Calculated properties

Compound, Space group, Theory, Result
trigonal InCu2Ag, "P3m1, #156", MACE-MPA-0 (machine-learned potential), volume 16.9 Å³ per atom
monoclinic In4NPAs2, "Pm, #6", PBE, formation energy -0.05 eV per atom